Within LDA, C6H4ClNO (space group P21) (at 1 GPa) is found to have a computed E_g of 0.7 eV.

Within r²SCAN, HfTa3Nb2Ru6 (space group P4mm, #99) is found to have a DOS within ~0.4 eV of E_F of 0.777 states/eV per atom, a G_H of 84.99 GPa, a modulus of elasticity (Hill average) of 228.1 GPa, an elastic modulus C11 of 394.4 GPa, an elastic modulus C12 of 147.6 GPa and an elastic modulus C13 of 187.6 GPa.